cadmium diarsenide (space group I4_122, tetragonal), +1.6% uniaxial strain along [001], other dimensions held by r2SCAN => minimum optical phonon frequency ω_min at the Γ point (imaginary modes negative) 52.08 cm⁻¹